MACE-MPA-0 (machine-learned potential) gives TiIrAl [I4mm] an elastic constant C44 of 75.14 GPa, an isotropic Poisson ratio (VRH) of 0.311, a speed of sound (longitudinal, polycrystalline) of 5.233 km s⁻¹, a shear sound speed (polycrystalline) of 2.741 km s⁻¹ and a Debye temperature derived from elastic moduli of 368.9 K.
DFT-PBEsol gives K4ZnP2 [R-3m] an elastic constant C44 of 5.19 GPa, an isotropic Poisson ratio (VRH) of 0.291, a speed of sound (longitudinal, polycrystalline) of 3.874 km s⁻¹, a shear sound speed (polycrystalline) of 2.103 km s⁻¹ and a Debye temperature derived from elastic moduli of 217.1 K.
DFT (LDA) gives HfPd2In [Fm-3m] an elastic constant C44 of 77.24 GPa and an isotropic Poisson ratio (VRH) of 0.394.
DFT (LDA) gives L21 AuAgZn2 an elastic constant C44 of 67.37 GPa and an isotropic Poisson ratio (VRH) of 0.409.
PW91 predicts that rock-salt SnSb [Fm-3m] has an elastic constant C44 of 16.49 GPa, an orientationally averaged unscreened plasma frequency of 8.619 eV, a ρ × λ (directional average) of 9.205 10⁻¹⁶ Ω m², an isotropic Poisson ratio (VRH) of 0.282, a speed of sound (longitudinal, polycrystalline) of 3.665 km s⁻¹ and a shear sound speed (polycrystalline) of 2.019 km s⁻¹.
PET-OMAD-S (machine-learned potential) gives NaScSe2 [R-3m] an elastic constant C44 of 25.58 GPa, an isotropic Poisson ratio (VRH) of 0.246, a speed of sound (longitudinal, polycrystalline) of 4.424 km s⁻¹, a shear sound speed (polycrystalline) of 2.569 km s⁻¹ and a Debye temperature derived from elastic moduli of 300.8 K.
PET-OMAD-S (machine-learned potential) gives LiZn3 [P63/mmc] an elastic constant C44 of 45.38 GPa, an ω_max(Γ) of the simulation cell of 396.7 1/cm, an isotropic Poisson ratio (VRH) of 0.273, a speed of sound (longitudinal, polycrystalline) of 4.248 km s⁻¹, a shear sound speed (polycrystalline) of 2.374 km s⁻¹ and a Debye temperature derived from elastic moduli of 330.4 K.
PET-OMAD-S (machine-learned potential) predicts that KYS2 [R-3m] has an elastic constant C44 of 27.23 GPa, an isotropic Poisson ratio (VRH) of 0.231, a speed of sound (longitudinal, polycrystalline) of 5.092 km s⁻¹, a shear sound speed (polycrystalline) of 3.012 km s⁻¹ and a Debye temperature derived from elastic moduli of 339.7 K.
PET-OMat-S (machine-learned potential) predicts that Ti2VCN2 [I4mm] has an elastic constant C44 of 162.7 GPa, an isotropic Poisson ratio (VRH) of 0.236, a speed of sound (longitudinal, polycrystalline) of 9.601 km s⁻¹, a shear sound speed (polycrystalline) of 5.646 km s⁻¹ and a Debye temperature derived from elastic moduli of 879.3 K.
PET-OMAD-S (machine-learned potential) gives TiW2 [I4/mmm] an elastic constant C44 of 63.29 GPa, an isotropic Poisson ratio (VRH) of 0.357, a speed of sound (longitudinal, polycrystalline) of 4.478 km s⁻¹, a shear sound speed (polycrystalline) of 2.109 km s⁻¹ and a Debye temperature derived from elastic moduli of 282.4 K.
PET-OMAD-S (machine-learned potential) gives ordered Cd0.5Zn0.5Te [P3m1] an elastic constant C44 of 15.22 GPa, an isotropic Poisson ratio (VRH) of 0.323, a speed of sound (longitudinal, polycrystalline) of 3.376 km s⁻¹, a shear sound speed (polycrystalline) of 1.727 km s⁻¹ and a Debye temperature derived from elastic moduli of 183.2 K.
DFT-PBEsol predicts that chalcopyrite CdGeAs2 [I-42d] has an elastic constant C44 of 38.37 GPa, an isotropic Poisson ratio (VRH) of 0.296, a speed of sound (longitudinal, polycrystalline) of 4.227 km s⁻¹, a shear sound speed (polycrystalline) of 2.276 km s⁻¹ and a Debye temperature derived from elastic moduli of 258.4 K. In the lab, it shows a C44 of 42.1 GPa (chalcopyrite, single crystal, 290 K, ultrasonic wave velocity), a Poisson's ratio of 0.32, a longitudinal speed of sound of 3.78 km/s and a Debye temperature of 257 K (chalcopyrite, 4.2 K, from elastic constants).